DFT results

[HSE] TiPd2Zn (I4/mmm): energy of formation = -0.7 eV per atom
[GGA-PBEsol] RbScGeCl6 (P312): theoretical band gap = 3.1 eV
[HSE] (11-20) Au1 Cr1 Te2 surface (R-3m, #166), 3.9 Å film: work function = 5.6 eV
[LDA] Al1 Ni4 Si3 Y2 (P-4m2, #115), neutral Al antisite on the Y site (Al_Y), 30-atom cell, from the pure elements (remark: doubtful: it includes the strain energy of another functional's geometry): defect formation energy = 3.3 eV
[HSE] (10-10) Cu2 In3 Mg3 Rh1 surface (P-62m, #189), 13.1 Å film: theoretical band gap = 0.0 eV
[BEEF-vdW] (110) Ce1 Si2 surface (I4_1/amd, #141), 5.7 Å film: work function = 3.9 eV
[LDA] Au2 Cu1 (I4/mmm, #139), Cd substituting for Au (Cd_Au), 1 in 18 (remark: doubtful: it includes the strain energy of another functional's geometry): substitution energy = -0.3 eV
[r²SCAN] Al5 Cu1 Mn4 (P4/mmm, #123): density of states within about 0.4 eV of the Fermi level = 0.445 states/eV per atom, spin polarisation near the Fermi level = -27.41 %, largest spin moment on one atom = 2.943 μB